Computed values

| Compound | Symmetry | Case | Functional | Elastic Debye temperature θD [K] |
|---|---|---|---|---|
| Li5PTe | P4/mmm | on the lattice of Li5PSe | DFT-LDA | 475.8 |
| lithium magnesium yttrium sulfide (Li2MgY3S6) | No. 12 | - | DFT (PBEsol) | 416.4 |
| Ir2NiSn intermetallic | No. 123 | - | r2SCAN meta-GGA | 353.5 |
| magnesium silver scandium selenide (MgAgScSe3) | No. 8 | - | r2SCAN meta-GGA | 176.3 |
| Rh4NiPtAl6 | C2/m | - | r2SCAN meta-GGA | 460.8 |
| I1 Sb1 Sr2 | No. 166 | - | r2SCAN meta-GGA | 176.0 |
| Cs6O2ClBr | Cmmm | - | DFT (PBEsol) | 123.4 |
| Fe3Pb4 intermetallic | No. 12 | - | PET-OMat-S (machine-learned potential) | 191.6 |
| Br2 F4 K2 Zr1 | No. 139 | - | r2SCAN meta-GGA | 164.7 |
| cobalt ruthenium antimonide (CoRu2Sb) | No. 225 | - | r2SCAN meta-GGA | 405.6 |
| ordered PtGe0.5Sn0.5 | No. 43 | - | DFT (PBEsol) | 229.0 |
| SrSiF | R-3m | - | HSE06 hybrid DFT | 405.7 |
| yttrium tantalum bismuth oxide (YTaBi2O8) | No. 71 | - | DFT (PBEsol) | 382.2 |
| As4 Cd1 Mg1 Si2 | No. 82 | - | DFT (PBEsol) | 302.8 |
| Ru2Sn3Pb intermetallic | No. 42 | - | DFT (PBEsol) | 296.8 |
| Pt2CuAl4 | C2/m | - | r2SCAN meta-GGA | 326.3 |
| Y2TaP3O | Immm | - | HSE06 hybrid DFT | 394.1 |
| gadolinium cobalt germanide (GdCoGe3) | No. 65 | - | PET-OMat-S (machine-learned potential) | 321.0 |
| As2 Mg2 O7 | No. 2 | - | SevenNet-0+D3(BJ) (machine-learned potential) | 486.6 |
| ordered ScAs0.5Sb0.5 | No. 123 | - | MACE-MPA-0 (machine-learned potential) | 345.1 |
| magnesium cadmium zinc sulfide (MgCd2Zn3S6) | No. 156 | P3m1 ordered phase, 21% dissimilar pairs | PET-MAD-S 1.6+D3(BJ) (machine-learned potential) | 282.8 |
| Pd3Cu3Sn2 intermetallic | No. 47 | in the unit cell of Ni3Cu3Sn2 | DFT (PBEsol) | 350.7 |
| strontium palladium germanide (SrPd3Ge) | No. 74 | - | r2SCAN meta-GGA | 247.2 |
| LaIrRhPt3 | Imma | - | DFT (PBEsol) | 310.3 |